First-principles data

Task: estimate the DFT-r2SCAN result for V_Ga^0 in hexagonal Cr4OsGaC2 in P-6m2 (gallium-rich environment).
Answer: defect formation energy 1.4 eV

Q: What does DFT-r2SCAN give for orthorhombic Mg32CrPt16Sn15 in Fmm2?
A: The magnetization M is 0.1 μB/atom.

Q: What does DFT-r2SCAN give for the (2 1 0) surface plane of orthorhombic PtSi in Pnma?
A: The vacuum work function is 5.2 eV.
Experiment gives PtSi (Pnma) a work function of 4.97 eV.

Q: What does r2SCAN+rVV10 give for monoclinic CsNi(SCN)3 in P2_1/c?
A: The G-modulus is 9 GPa and the modulus of elasticity in tension is 23 GPa.